When an O atom (neighbours Ga at 1.90 Å (which has 4 O), Ga at 1.96 Å (6 O), In at 2.08 Å (5 O)) in amorphous In-Ga-O with In:Ga = 3:1 (quenched structure 7, no defects, broadening of 1 eV, energy axis shifted so the ZnO peak matches experiment) is calculated with r2SCAN with half a core hole (remark: such values missed their lab check; a learned potential made the glass), the O K-edge absorption onset at a cross section of 0.25 Mb is 531.36 eV, the center of gravity of the O K-edge absorption from 528 to 548 eV is 538.91 eV, the energy position of peak 1 of 2 in the O K-edge X-ray absorption near-edge structure is 534.9 eV and the absorption peak position E_peak at the O K edge (peak 2 of 2) is 539.6 eV. We ran LAK with a full core hole on r2SCAN geometries on an O atom (neighbours Ga at 1.86 Å (which has 4 O), Ga at 1.93 Å (4 O), Ga at 2.00 Å (5 O)) in amorphous In-Ga-O with In:Ga = 1:2 (quenched structure 6, no defects, broadening of 1 eV, energy axis shifted so the ZnO peak matches experiment) (remark: such values missed their lab check; a learned potential made the glass) and found that its O K-edge absorption onset at a cross section of 0.25 Mb is 532.76 eV, its center of gravity of the O K-edge absorption from 528 to 548 eV is 538.80 eV, its energy position of peak 1 of 3 in the O K-edge X-ray absorption near-edge structure is 535.2 eV, its absorption peak position E_peak at the O K edge (peak 2 of 3) is 538.5 eV and its energy of the 3rd of 3 peaks in the O K-edge XAS spectrum is 546.8 eV.